DFT results

| formula | space group | case | functional | remark | calculated band gap [eV] |
|---|---|---|---|---|---|
| tetragonal ordered MgSe0.25Te0.75 | I-42m, No. 121 | biaxially strained by +1.6% in the (001) plane | GW (G0W0 from PBE) | - | 3.42 |
| tetragonal AgAuIr2Sn8 | I4/mmm, No. 139 | - | vdW-DF-cx | - | 0.00 |
| monoclinic BiSbTe3 | P2_1/m, No. 11 | - | MVS | - | 0.90 |
| rhombohedral ordered Mg0.5Cd0.5O | R3m, No. 160 | biaxially strained by +3.6% in the (0001) plane | HLE17 | - | 1.98 |
| MgCd4Se5 | I-4 | on the lattice of MgCd4S5 | B3LYP | - | 2.56 |
| monoclinic CGe3Si6 | Cm, No. 8 | [001] axis strained by +3%, remaining dimensions unchanged | r2SCAN+rVV10 | doubtful: the gap is so narrow that the bands may be crossed or inverted | 0.14 |
| tetragonal GeLuTi | P4/nmm, No. 129 | - | HSE06 hybrid DFT | - | 0.00 |
| cubic Ge3Ni4Ti | Im-3m, No. 229 | - | PBEsol+DMFT | - | 0.00 |